Calculated properties

In experiments on unstrained ZnO (wurtzite, P63mc), the hole mass is 0.59 m_e (single value). PW91 predicts that wurtzite ZnO (No. 186) (uniaxial [1-100] strain of -1%) has a hole mass (harmonic mean over directions) of 0.475 m_e, an energy relative to the unstrained cell of 0.348 meV/atom and a uniaxial stress, positive in tension of -1.005 GPa.
PBE+D3(BJ) predicts that VTaSe5 (No. 6) (-1% isotropic strain within the (001) plane) (remark: doubtful: the gap is so narrow that the bands may be inverted) has a hole mass (harmonic mean over directions) of 1.346 m_e.
PBEsol gives CuPt-ordered Ga0.5Al0.5As a hole mass (harmonic mean over directions) of 0.177 m_e.
GFN1-xTB (tight binding) gives a sheet of ZrSSe (-1.6% biaxial strain in its plane) a hole mass (harmonic mean over directions) of 0.444 m_e, an energy relative to the unstrained cell of 4.507 meV/atom and a mean in-plane stress, positive in tension of -1.097 N/m.